First-principles data

Q: What does PBEsol give for ordered Mg0.5Zn0.5O (P3m1, no. 156) (P3m1 chemical order, 33% hetero-pairs)?
A: The average volume per atom is 12 Å³/atom.

Task: estimate the PBE result for NbWC2 (R-3m, no. 166).
Answer: mass density 11.50 g/cm³, nearest-neighbor distance averaged over all atoms 2.204 Å, a 3.132 Å, c lattice constant 15.34 Å and average W-site bond length (6 nearest neighbors) 2.193 Å

Task: estimate the LAK result for SnCdGe2O7 (C2, no. 5) (uniaxial strain ∥ [100]: +1%).
Answer: conduction-band effective mass 0.28 m_e

Q: What does PBEsol give for NiCoPt2 (I-4m2, no. 119) (lattice fixed to that of Fe2CoNi) (remark: doubtful)?
A: The net magnetic moment μ is 0.5 μB/atom.

Task: estimate the PET-MAD-S 1.6+D3(BJ) (machine-learned potential) result for ordered ZnS0.5Se0.5 (P-4m2, no. 115).
Answer: average volume per atom 21 Å³/atom

Task: estimate the MACE-MPA-0+D3(BJ) (machine-learned potential) result for VTiHf2O8 (Cm, no. 8).
Answer: average volume per atom 13 Å³/atom

Task: estimate the r2SCAN+D3(BJ) result for W2Nb2Se7Te (Pm) (-1.5% biaxial strain in the (001) plane).
Answer: maximum first-shell bond length around tungsten 2.718 Å and strain component in the direction normal to (001) 0.569 %

Task: estimate the PBEsol+SOC result for NbTa2 (P-3m1) (on the lattice of NbMo2).
Answer: DOS within ~0.2 eV of EF 1.173 states/eV per atom and avg. Fermi velocity vF 5.322 10⁵ m/s

Task: estimate the PBEsol result for Al3IrRu4NbTi (Amm2, no. 38).
Answer: formation energy -0.7 eV per atom

Q: What does PBEsol give for Cu2Co (I4/mmm, no. 139)?
A: The a is 2.452 Å, the c lattice constant is 11.02 Å, the mass density is 9.329 g/cm³, the nearest-neighbor distance averaged over all atoms is 2.452 Å, the distance from cobalt to the closest atom in its first coordination shell is 2.452 Å and the maximum first-shell bond length around cobalt is 2.515 Å.

Q: What does PET-OMat-S+D3(BJ) (machine-learned potential) give for Al2Ga3InN6 (Cm, no. 8)?
A: The lowest optical phonon frequency at Γ (imaginary shown as negative) is 103.3 1/cm.

Task: estimate the PBE result for NbTaAl2O8 (Cm, no. 8) ((010) plane strained biaxially by +1%).
Answer: calculated minimum vertical band gap 3.817 eV

Q: What does RPBE give for Al4RhNi3 (Im-3m, no. 229)?
A: The calculated band gap is 0.0 eV.

Q: What does PBE+rVV10L give for PtCo6Mn (P4/mmm, no. 123) ((100) biaxial strain, ε∥ = +1.5%, ε⊥ = 0)?
A: The maximum site-projected spin moment is 2.507 μ_B.

Task: estimate the MACE-MPA-0 (machine-learned potential) result for calcium (Ca) (Fm-3m, no. 225) (8 GPa).
Answer: average volume per atom 31 Å³/atom

Q: What does PBE give for TaLi2AsO6 (R3, no. 146)?
A: The conduction-band effective mass is 0.72 m_e.